DFT results

crystal  symmetry  theory  density of states within about 0.2 eV of the Fermi level [states/eV per atom]
ordered Ge0.5Sn2.5C  #160  HSE  0.223